Simulation summary

compound  case  functional  remark  r(Ru···C) of the scissile bond in the transition structure [Å]  magnitude of the imaginary frequency at the transition state in the rigid-slab approximation [1/cm]  q_Bader(ads) at the TS [e]  ZPVE correction to the forward barrier height [eV]
reaction Ru(cyclo[C(CHCH3)CHCHCHCH])(dmpd)* → Ru(dmpd)* + cyclo[C(CHCH3)CHCHCHCH]* on Ru(10-11)  dmpd: 2,4-dimethylpentadienyl  rev-vdW-DF2  the barrier may be too low, as DFT didn't follow the whole path; the saddle is mainly another motion than the bond's breaking  2.52  106  -1.14  -0.12